DFT results

crystal; symmetry; theory; result
triclinic C6H34B20N2O2; P-1, No. 2; r²SCAN+rVV10 shifted to the HSE06 gap; "zero-frequency electronic refractive index 1.79; high-frequency dielectric constant 3.20; refractive index n (λ = 589 nm) 1.83; long-wavelength Δn 0.189; birefringence at 589 nm 0.225; ν_d 26"
orthorhombic NaGaCl4; P2_12_12_1, No. 19; r²SCAN+rVV10 shifted to the HSE06 gap; "zero-frequency electronic refractive index 1.69; high-frequency dielectric constant 2.86; refractive index n (λ = 589 nm) 1.71; long-wavelength Δn 0.013; birefringence at 589 nm 0.014; ν_d 44"
Ag2Nb4O11; R-3c; r²SCAN shifted to the HSE06 gap; "zero-frequency electronic refractive index 2.39; high-frequency dielectric constant 5.71; refractive index n (λ = 589 nm) 2.50; long-wavelength Δn 0.118; birefringence at 589 nm 0.160; ν_d 16"
monoclinic SrHfS3; C2/m, No. 12; r²SCAN shifted to the HSE06 gap; "zero-frequency electronic refractive index 2.46; high-frequency dielectric constant 6.07; refractive index n (λ = 589 nm) 2.68; long-wavelength Δn 0.205; birefringence at 589 nm 0.352; direct absorption edge (α = 1 μm⁻¹) 2.46 eV"